Calculated properties

Calculations on tetragonal ordered AlSb0.5P0.5 in P-4m2 with optB88-vdW yield a volume of 25.6 Å³/atom.